When ScAsS2 [C2/c] is calculated with DFT-r2SCAN, the average nearest-neighbor distance at the 2-coordinate As site is 2.503 Å.